Simulation summary

Al1 As3 Ga3 P1 [No. 25], -1.5% uniaxial strain along [100] / GFN1-xTB (tight binding) / energy relative to the unstrained cell: 1.297 meV/atom / uniaxial stress, positive in tension: -1.210 GPa
Fe2 Ni3 Pd3 [No. 47], -2% biaxial strain in the (001) plane / MACE-MPA-0 (machine-learned potential) / energy relative to the unstrained cell: 7.890 meV/atom / mean in-plane stress, positive in tension: -5.112 GPa
Cd1 Pb2 S2 Se2 Sn1 [No. 6], -1.6% biaxial strain in the (100) plane / GGA-PBEsol / energy relative to the unstrained cell: 3.363 meV/atom / mean in-plane stress, positive in tension: -1.309 GPa
Cd6 S2 Se1 Te3 [No. 156], -1% uniaxial strain along [0001] / Stillinger-Weber (force field) / energy relative to the unstrained cell: 0.712 meV/atom / uniaxial stress, positive in tension: -0.767 GPa
Cd3 Hg2 S4 Te1 [No. 160], +2.25% biaxial strain in the (10-10) plane, other dimensions held / r2SCAN meta-GGA / energy relative to the unstrained cell: 9.239 meV/atom / mean in-plane stress, positive in tension: 2.487 GPa
Ta3 W1 [No. 71], +5.4% shear strain between [100] and [010] / PET-MAD-S 1.6 (machine-learned potential) / energy relative to the unstrained cell: 9.067 meV/atom / shear stress: 3.165 GPa
ordered Cd₀.₂₅Hg₀.₇₅S [No. 160], -1.2% uniaxial strain along [11-20] / GGA-PBEsol / energy relative to the unstrained cell: 0.546 meV/atom / uniaxial stress, positive in tension: -0.545 GPa
FeNi5 [P4/mmm], +1% biaxial strain in the (001) plane / EAM (force field) / energy relative to the unstrained cell: 1.370 meV/atom / mean in-plane stress, positive in tension: 1.999 GPa
alpha-Ti₃C₂Si, +1.5% shear strain between [11-20] and [0001] / CHGNet 0.3.0 (machine-learned potential) / energy relative to the unstrained cell: 0.629 meV/atom / shear stress: 1.083 GPa
WTeO6 [P6/mmm], -1.2% biaxial strain in the (11-20) plane / PET-OMat-S (machine-learned potential) / energy relative to the unstrained cell: 5.744 meV/atom / mean in-plane stress, positive in tension: -5.117 GPa
Mo4 W5 [No. 12], -1% biaxial strain in the (001) plane / PET-MAD-S 1.6 (machine-learned potential) / energy relative to the unstrained cell: 4.043 meV/atom / mean in-plane stress, positive in tension: -4.090 GPa
Hf4BC3 [Pm-3m], +2.4% uniaxial strain along [111] / r2SCAN meta-GGA (remark: doubtful) / energy relative to the unstrained cell: 8.592 meV/atom
barium nickelate [No. 186], +2.25% biaxial strain in the (0001) plane, other dimensions held / BEEF-vdW / energy relative to the unstrained cell: 6.877 meV/atom / mean in-plane stress, positive in tension: 3.694 GPa
Fe1 Ir3 [No. 221], +2.25% biaxial strain in the (111) plane, other dimensions held / MACE-MPA-0 (machine-learned potential) / energy relative to the unstrained cell: 30.16 meV/atom / mean in-plane stress, positive in tension: 14.25 GPa
Ag1 Mo1 Pd4 [No. 47], +2.4% biaxial strain in the (010) plane / PET-OMAD-S (machine-learned potential) / energy relative to the unstrained cell: 11.14 meV/atom / mean in-plane stress, positive in tension: 4.642 GPa
Co1 Hf6 Se2 [No. 189], +2.4% uniaxial strain along [1-100] / MACE-MPA-0 (machine-learned potential) / energy relative to the unstrained cell: 3.555 meV/atom / uniaxial stress, positive in tension: 2.542 GPa
3R graphite (carbon), -0.75% uniaxial strain along [11-20] / r2SCAN+rVV10 / energy relative to the unstrained cell: 1.728 meV/atom / uniaxial stress, positive in tension: -8.184 GPa
FePtPdNi [Pmm2], -3.6% biaxial strain in the (100) plane / EAM (force field) / energy relative to the unstrained cell: 20.49 meV/atom / mean in-plane stress, positive in tension: -7.665 GPa
Ag2 S3 Se1 Sn1 Sr1 [No. 1], -1.5% uniaxial strain along [010] / optPBE-vdW / energy relative to the unstrained cell: 0.581 meV/atom / uniaxial stress, positive in tension: -0.444 GPa
carbon disulfide [No. 136], +0.75% biaxial strain in the (001) plane / vdW-DF / energy relative to the unstrained cell: 0.095 meV/atom / mean in-plane stress, positive in tension: 0.069 GPa
S5 Se1 Ti1 Zr2 [No. 8], -2.25% biaxial strain in the (001) plane / PET-OMAD-S+D3(BJ) (machine-learned potential) / energy relative to the unstrained cell: 6.285 meV/atom / mean in-plane stress, positive in tension: -2.393 GPa
Al1 C2 Nb2 Ti1 [No. 194], +1.12% shear strain between [1-100] and [0001] / PET-OMAD-S (machine-learned potential) / energy relative to the unstrained cell: 0.702 meV/atom / shear stress: 1.538 GPa
C3 Ta2 Zr1 [No. 139], +2.4% uniaxial strain along [100] / SevenNet-0 (machine-learned potential) / energy relative to the unstrained cell: 6.264 meV/atom / uniaxial stress, positive in tension: 7.122 GPa
Au1 Rb1 Se1 [No. 63], -2% biaxial strain in the (001) plane / PET-OMAD-S+D3(BJ) (machine-learned potential) / energy relative to the unstrained cell: 3.560 meV/atom / mean in-plane stress, positive in tension: -1.029 GPa